{"compound": "hydrogen at an interstitial site near the interface of nitrided SiO2 with the polar basal faces of 4H-SiC", "system": "1.5 Å into the amorphous SiO2 from interface 1, the Si face, (0001), of 4H-SiC against nitrided SiO2, bonded to 1 C at charge +2, bonded to 1 C at charge -1", "method": "HSE06", "remark": "one site in one model; one charge is only metastable; includes a wider rearrangement of the stack; not converged with the cell's size; this method missed its lab check; includes rebonding", "Franck–Condon level for +2 → +1 above the valence band top of 4H-SiC [eV]": 1.61, "structural relaxation energy after vertical charging, q = +2 to q = +1 [eV]": 2.02, "mass-weighted displacement ΔQ between charge states +2 and +1 [amu^½ Å]": 16.8}